the study of doping limits (r2SCAN, against HSE06's band edges) gives Sr$_5$Sn$_2$P$_6$ (Pbam, #55) a p-type doping limit above the VBM of 0.25 eV and an n-type Fermi-level limit below E$_C$ of -0.64 eV. the study of doping limits (r2SCAN, against HSE06's band edges) gives ordered Ge$_{0.2}$Si$_{0.8}$C (P2$_1$, #4) a p-type doping limit above the VBM of -0.65 eV and an n-type Fermi-level limit below E$_C$ of -0.54 eV. the study of doping limits (r2SCAN, against HSE06's band edges) gives SrAl$_2$S$_4$ (Cccm, #66) a p-type doping limit above the VBM of 0.56 eV and an n-type Fermi-level limit below E$_C$ of 0.98 eV. the study of doping limits (r2SCAN+rVV10, against HSE06's band edges) gives Rb2P3 (Fmmm) a p-type doping limit above the VBM of -0.61 eV and an n-type Fermi-level limit below E$_C$ of -0.57 eV. the study of doping limits (r2SCAN, against HSE06's band edges) predicts that TlScO$_3$ (R-3, #148) has a p-type doping limit above the VBM of 1.21 eV and an n-type Fermi-level limit below E$_C$ of -0.10 eV. the study of doping limits (r2SCAN+rVV10, against HSE06's band edges) predicts that SnGe2Si (I-42d) has a p-type doping limit above the VBM of -1.36 eV and an n-type Fermi-level limit below E$_C$ of -0.29 eV. the study of doping limits (r2SCAN+rVV10, against HSE06's band edges) predicts that CdZn$_2$Sn$_3$N$_6$ (C222, #21) has a p-type doping limit above the VBM of 1.44 eV and an n-type Fermi-level limit below E$_C$ of -1.63 eV. the study of doping limits (r2SCAN, against HSE06's band edges) predicts that RbGe$_2$SiP$_3$ (Pmc2$_1$, #26) has a p-type doping limit above the VBM of 1.08 eV, an n-type Fermi-level limit below E$_C$ of 1.09 eV and a doping limit (lesser of n-type and p-type) of 1.08 eV. the study of doping limits (r2SCAN+rVV10, against HSE06's band edges) gives ordered Ge$_{0.375}$Si$_{0.625}$ (P-3m1, #164) a p-type doping limit above the VBM of -1.79 eV and an n-type Fermi-level limit below E$_C$ of -0.62 eV. the study of doping limits (r2SCAN, against HSE06's band edges) gives NaSbS2 (P1) a p-type doping limit above the VBM of 1.29 eV, an n-type Fermi-level limit below E$_C$ of 0.75 eV and a doping limit (lesser of n-type and p-type) of 0.75 eV. the study of doping limits (r2SCAN, against HSE06's band edges) predicts that ZnHfN$_2$ (P3m1, #156) has a p-type doping limit above the VBM of 1.22 eV and an n-type Fermi-level limit below E$_C$ of 1.11 eV. the study of doping limits (r2SCAN, against HSE06's band edges) predicts that Be$_3$MoN$_4$ (Pmn2$_1$, #31) has a p-type doping limit above the VBM of 1.22 eV, an n-type Fermi-level limit below E$_C$ of 0.03 eV and a max(n-type doping limit below CBM, p-type doping limit above VBM) of 1.22 eV. the study of doping limits (r2SCAN+rVV10, against HSE06's band edges) predicts that Ba$_2$BiInS$_5$ (Cmc2$_1$, #36) has a p-type doping limit above the VBM of -0.02 eV and an n-type Fermi-level limit below E$_C$ of 0.23 eV. the study of doping limits (r2SCAN+rVV10, against HSE06's band edges) predicts that B$_5$C$_2$N$_5$ (Pmma, #51) has a p-type doping limit above the VBM of -1.26 eV, an n-type Fermi-level limit below E$_C$ of -0.68 eV and a max(n-type doping limit below CBM, p-type doping limit above VBM) of -0.68 eV. the study of doping limits (r2SCAN+rVV10, against HSE06's band edges) predicts that Zn$_3$BeSe$_4$ (I-42m, #121) has a p-type doping limit above the VBM of -0.51 eV and an n-type Fermi-level limit below E$_C$ of 0.46 eV. the study of doping limits (r2SCAN, against HSE06's band edges) predicts that HfSn3O8 (P2/m) has a p-type doping limit above the VBM of 0.66 eV and an n-type Fermi-level limit below E$_C$ of -1.46 eV. the study of doping limits (r2SCAN, against HSE06's band edges) predicts that LiMgInTe$_3$ (Cc, #9) has a p-type doping limit above the VBM of 0.81 eV, an n-type Fermi-level limit below E$_C$ of 0.75 eV and a doping limit (lesser of n-type and p-type) of 0.75 eV. the study of doping limits (r2SCAN, against HSE06's band edges) gives CuBS$_2$ (Pna2$_1$, #33) a p-type doping limit above the VBM of -0.74 eV and an n-type Fermi-level limit below E$_C$ of 1.98 eV. the study of doping limits (r2SCAN, against HSE06's band edges) gives monoclinic Cu2GeS3 (Cc) a p-type doping limit above the VBM of -0.52 eV and an n-type Fermi-level limit below E$_C$ of 0.33 eV. the study of doping limits (r2SCAN+rVV10, against HSE06's band edges) gives La$_2$SbN (P4/nmm, #129) a p-type doping limit above the VBM of -0.29 eV and an n-type Fermi-level limit below E$_C$ of -1.21 eV. the study of doping limits (r2SCAN, against HSE06's band edges) gives Mg$_{11}$GeSe$_8$S$_4$ (R-3m, #166) a p-type doping limit above the VBM of -0.18 eV and an n-type Fermi-level limit below E$_C$ of 1.77 eV. the study of doping limits (r2SCAN+rVV10, against HSE06's band edges) predicts that NaInGeSe$_4$ (P2$_1$, #4) has a p-type doping limit above the VBM of 1.16 eV. the study of doping limits (r2SCAN, against HSE06's band edges) gives LuIn3O6 (R32) a p-type doping limit above the VBM of 0.96 eV. the study of doping limits (r2SCAN+rVV10, against HSE06's band edges) predicts that Mg$_{17}$Sb$_4$Te$_{11}$ (Imm2, #44) has a p-type doping limit above the VBM of 0.78 eV, an n-type Fermi-level limit below E$_C$ of 1.00 eV and a doping limit (lesser of n-type and p-type) of 0.78 eV. the study of doping limits (r2SCAN, against HSE06's band edges) predicts that ordered In$_{1.5}$Ga$_{0.5}$O$_3$ (R3, #146) has a p-type doping limit above the VBM of 1.22 eV and an n-type Fermi-level limit below E$_C$ of -1.59 eV. the study of doping limits (r2SCAN, against HSE06's band edges) gives RbYS$_2$ (R-3m, #166) a p-type doping limit above the VBM of 0.00 eV and an n-type Fermi-level limit below E$_C$ of -0.71 eV. the study of doping limits (r2SCAN, against HSE06's band edges) predicts that sulvanite-type Cu$_3$TaS$_4$ has a p-type doping limit above the VBM of -0.24 eV and an n-type Fermi-level limit below E$_C$ of 0.94 eV. the study of doping limits (r2SCAN, against HSE06's band edges) predicts that Tl$_2$ZrO$_3$ (Pnma, #62) has a p-type doping limit above the VBM of 0.67 eV, an n-type Fermi-level limit below E$_C$ of 0.40 eV and a doping limit (lesser of n-type and p-type) of 0.40 eV. the study of doping limits (r2SCAN, against HSE06's band edges) predicts that Hf$_2$(CN$_2$)N$_2$ (P-3m1, #164) has a p-type doping limit above the VBM of 0.69 eV, an n-type Fermi-level limit below E$_C$ of 0.56 eV and a max(n-type doping limit below CBM, p-type doping limit above VBM) of 0.69 eV. the study of doping limits (r2SCAN+rVV10, against HSE06's band edges) gives InGa$_3$Se$_5$ (P3m1, #156) a p-type doping limit above the VBM of 0.38 eV. the study of doping limits (r2SCAN, against HSE06's band edges) gives KNbO3 (Amm2) a p-type doping limit above the VBM of 1.17 eV and an n-type Fermi-level limit below E$_C$ of -1.09 eV. the study of doping limits (r2SCAN, against HSE06's band edges) predicts that Ca$_3$Cu$_2$Al$_2$O$_5$S$_2$ (I4/mmm, #139) has a p-type doping limit above the VBM of -0.20 eV.